When C1 Cl2 Nb2 Pb1 (P-3m1) is calculated with r2SCAN+rVV10, the solar-weighted absorptance of a planar surface is 46 %, the LSPR quality factor −ε′/ε″ (λ = 633 nm) is 0.23 and the R at 633 nm is 56 %.
When Al1 Ni1 Y1 (P-62m) is calculated with r2SCAN meta-GGA, the solar-weighted absorptance of a planar surface is 41 %, the LSPR quality factor −ε′/ε″ (λ = 633 nm) is 0.00, the R at 633 nm is 52 %, the daylight transmittance at a film thickness of 10 nm is 22 %, the reflectance difference between polarizations at 633 nm is 8 points and the average interband ε_2 from 800 to 2500 nm is 28.8.
We ran r2SCAN meta-GGA on Pd3SnPo (P-6m2) and found that its solar-weighted absorptance of a planar surface is 38 %, its LSPR quality factor −ε′/ε″ (λ = 633 nm) is 0.56, its R at 633 nm is 64 % and its daylight transmittance at a film thickness of 10 nm is 31 %.
When Cd1 Pt1 Sb1 (F-43m) is calculated with r2SCAN meta-GGA, the solar-weighted absorptance of a planar surface is 42 %, the LSPR quality factor −ε′/ε″ (λ = 633 nm) is 0.00, the R at 633 nm is 39 % and the daylight transmittance at a film thickness of 10 nm is 35 %.
We ran r2SCAN meta-GGA on Pt3 Sc2 Ti1 (Immm) and found that its solar-weighted absorptance of a planar surface is 45 %, its LSPR quality factor −ε′/ε″ (λ = 633 nm) is 0.00, its R at 633 nm is 51 %, its daylight transmittance at a film thickness of 10 nm is 24 %, its reflectance difference between polarizations at 633 nm is 10 points and its intermediate-to-maximum principal plasma frequency ratio is 0.67.
We ran r2SCAN+rVV10 on Nb1 Te3 (P21/m) and found that its solar-weighted absorptance of a planar surface is 54 %, its LSPR quality factor −ε′/ε″ (λ = 633 nm) is 0.00 and its R at 633 nm is 41 %.
When Ta1 Te3 (P21/m) is calculated with r2SCAN+rVV10, the solar-weighted absorptance of a planar surface is 53 %, the LSPR quality factor −ε′/ε″ (λ = 633 nm) is 0.00, the R at 633 nm is 46 %, the daylight transmittance at a film thickness of 10 nm is 35 % and the reflectance difference between polarizations at 633 nm is 22 points.
We ran r2SCAN+rVV10 on SrPtBi (Pnma) and found that its solar-weighted absorptance of a planar surface is 53 % and its ⟨σ_abs⟩/V over the 400–700 nm band for a small sphere in H₂O is 14.7 μm² per μm³.
We ran r2SCAN meta-GGA on P1 Pt2 Sr1 (P6222) and found that its solar-weighted absorptance of a planar surface is 51 %, its LSPR quality factor −ε′/ε″ (λ = 532 nm) is 0.00, its R at 532 nm is 45 %, its daylight transmittance at a film thickness of 10 nm is 29 % and its reflectance difference between polarizations at 532 nm is 6 points.
We ran r2SCAN meta-GGA on ZrVP (Pnma) and found that its solar-weighted absorptance of a planar surface is 43 %, its LSPR quality factor −ε′/ε″ (λ = 450 nm) is 0.00, its R at 450 nm is 50 % and its reflectance difference between polarizations at 450 nm is 3 points.
We ran r2SCAN meta-GGA on Al2 Sr1 Zn2 (I4/mmm) and found that its solar-weighted absorptance of a planar surface is 38 %, its LSPR quality factor −ε′/ε″ (λ = 300 nm) is 0.90, its R at 300 nm is 66 %, its daylight transmittance at a film thickness of 10 nm is 21 %, its reflectance difference between polarizations at 300 nm is 10 points and its intermediate-to-maximum principal plasma frequency ratio is 1.
When As1 Na7 Pd2 (C2/m) is calculated with r2SCAN meta-GGA, the solar-weighted absorptance of a planar surface is 37 %, the LSPR quality factor −ε′/ε″ (λ = 633 nm) is 0.80, the R at 633 nm is 63 %, the daylight transmittance at a film thickness of 10 nm is 51 %, the reflectance difference between polarizations at 633 nm is 7 points and the intermediate-to-maximum principal plasma frequency ratio is 0.98.
When Pd1 Pt1 Y2 (Fm-3m) is calculated with r2SCAN meta-GGA, the solar-weighted absorptance of a planar surface is 39 %, the LSPR quality factor −ε′/ε″ (λ = 633 nm) is 0.46, the R at 633 nm is 51 % and the daylight transmittance at a film thickness of 10 nm is 46 %.
When Zr2Ni12P7 (P-6) is calculated with r2SCAN meta-GGA, the solar-weighted absorptance of a planar surface is 46 %, the LSPR quality factor −ε′/ε″ (λ = 633 nm) is 0.00, the R at 633 nm is 48 %, the daylight transmittance at a film thickness of 10 nm is 31 %, the reflectance difference between polarizations at 633 nm is 6 points and the intermediate-to-maximum principal plasma frequency ratio is 0.64.
We ran r2SCAN meta-GGA on K1 P2 Rh2 (I4/mmm) and found that its solar-weighted absorptance of a planar surface is 61 %, its LSPR quality factor −ε′/ε″ (λ = 633 nm) is 0.00, its R at 633 nm is 32 % and its T_vis (10 nm film) is 41 %.
When Ge3 Li2 Ni1 (P63/mmc) is calculated with r2SCAN meta-GGA, the solar-weighted absorptance of a planar surface is 35 %, the LSPR quality factor −ε′/ε″ (λ = 250 nm) is 0.51, the R at 250 nm is 54 %, the daylight transmittance at a film thickness of 10 nm is 19 %, the reflectance difference between polarizations at 250 nm is 9 points and the intermediate-to-maximum principal plasma frequency ratio is 1.
When Nb4Tc3Pd (Im-3m) is calculated with r2SCAN+rVV10, the solar-weighted absorptance of a planar surface is 38 %, the LSPR quality factor −ε′/ε″ (λ = 633 nm) is 0.00, the R at 633 nm is 59 %, the daylight transmittance at a film thickness of 10 nm is 10 %, the reflectance difference between polarizations at 633 nm is 0 points and the average interband ε_2 from 800 to 2500 nm is 38.2.
When S2 Se1 Zr2 (C2/m) is calculated with r2SCAN meta-GGA, the solar-weighted absorptance of a planar surface is 53 % and the daylight transmittance at a film thickness of 200 nm is 0.0 %.
When Ca1 Cd1 Li1 (Pnma) is calculated with r2SCAN meta-GGA, the solar-weighted absorptance of a planar surface is 20 %, the LSPR quality factor −ε′/ε″ (λ = 633 nm) is 1.98, the R at 633 nm is 80 %, the daylight transmittance at a film thickness of 10 nm is 49 %, the reflectance difference between polarizations at 633 nm is 6 points and the intermediate-to-maximum principal plasma frequency ratio is 0.90.
We ran r2SCAN meta-GGA on In3 Mg1 Pd4 (Im-3m) and found that its solar-weighted absorptance of a planar surface is 26 %, its LSPR quality factor −ε′/ε″ (λ = 633 nm) is 2.47, its R at 633 nm is 78 %, its daylight transmittance at a film thickness of 10 nm is 61 % and its reflectance difference between polarizations at 633 nm is 0 points.
When Ba1 Bi2 Pt2 (P21/m) is calculated with r2SCAN+rVV10, the solar-weighted absorptance of a planar surface is 45 % and the ⟨σ_abs⟩/V over the 400–700 nm band for a small sphere in H₂O is 19.7 μm² per μm³.
When Ni3 P1 Si5 (P3m1) is calculated with r2SCAN meta-GGA, the solar-weighted absorptance of a planar surface is 44 %, the LSPR quality factor −ε′/ε″ (λ = 532 nm) is 0.00, the R at 532 nm is 49 %, the daylight transmittance at a film thickness of 10 nm is 23 % and the reflectance difference between polarizations at 532 nm is 3 points.
When Ga3 Pd1 Sr1 (Cmcm) is calculated with r2SCAN meta-GGA, the solar-weighted absorptance of a planar surface is 38 %, the LSPR quality factor −ε′/ε″ (λ = 800 nm) is 0.27, the R at 800 nm is 64 %, the daylight transmittance at a film thickness of 10 nm is 27 % and the reflectance difference between polarizations at 800 nm is 3 points.
We ran r2SCAN+rVV10 on Sb2Br9 (P-3m1) and found that its solar-weighted absorptance of a planar surface is 85 %, its LSPR quality factor −ε′/ε″ (λ = 633 nm) is 0.00 and its R at 633 nm is 12 %.
We ran r2SCAN meta-GGA on C1 Nb1 Ti1 (R3m) and found that its solar-weighted absorptance of a planar surface is 45 %, its LSPR quality factor −ε′/ε″ (λ = 450 nm) is 0.00, its R at 450 nm is 47 % and its reflectance difference between polarizations at 450 nm is 2 points.
When Ag1 Ba1 O2 (P42/mmc) is calculated with r2SCAN meta-GGA, the solar-weighted absorptance of a planar surface is 70 %, the LSPR quality factor −ε′/ε″ (λ = 633 nm) is 0.00, the R at 633 nm is 24 %, the daylight transmittance at a film thickness of 10 nm is 66 %, the reflectance difference between polarizations at 633 nm is 28 points and the average interband ε_2 from 800 to 2500 nm is 4.1.
We ran r2SCAN meta-GGA on Ca2 In1 Tl3 (P-3m1) and found that its solar-weighted absorptance of a planar surface is 25 %, its LSPR quality factor −ε′/ε″ (λ = 250 nm) is 1.19, its R at 250 nm is 60 % and its daylight transmittance at a film thickness of 10 nm is 30 %.
We ran r2SCAN meta-GGA on Lu3CSb (Pm-3m) and found that its solar-weighted absorptance of a planar surface is 50 %, its LSPR quality factor −ε′/ε″ (λ = 633 nm) is 0.24, its R at 633 nm is 47 %, its reflectance difference between polarizations at 633 nm is 0 points and its intermediate-to-maximum principal plasma frequency ratio is 1.
When Pd2 Si2 Sr1 (I4/mmm) is calculated with r2SCAN meta-GGA, the solar-weighted absorptance of a planar surface is 36 %, the LSPR quality factor −ε′/ε″ (λ = 800 nm) is 1.01, the R at 800 nm is 70 %, the daylight transmittance at a film thickness of 10 nm is 51 %, the reflectance difference between polarizations at 800 nm is 12 points and the intermediate-to-maximum principal plasma frequency ratio is 0.94.
We ran r2SCAN meta-GGA on C1 Rh3 Y1 (Pm-3m) and found that its solar-weighted absorptance of a planar surface is 47 %, its LSPR quality factor −ε′/ε″ (λ = 633 nm) is 0.00, its R at 633 nm is 51 % and its daylight transmittance at a film thickness of 10 nm is 15 %.
When Sb1 Sn1 Te2 (R-3m) is calculated with r2SCAN meta-GGA, the solar-weighted absorptance of a planar surface is 20 %, the LSPR quality factor −ε′/ε″ (λ = 300 nm) is 2.65, the R at 300 nm is 77 %, the daylight transmittance at a film thickness of 10 nm is 18 % and the reflectance difference between polarizations at 300 nm is 12 points.
When Au2 Cu2 Sn5 (R3m) is calculated with r2SCAN+rVV10, the solar-weighted absorptance of a planar surface is 18 %, the LSPR quality factor −ε′/ε″ (λ = 633 nm) is 0.96, the R at 633 nm is 78 %, the daylight transmittance at a film thickness of 10 nm is 14 %, the reflectance difference between polarizations at 633 nm is 4 points and the average interband ε_2 from 800 to 2500 nm is 51.0.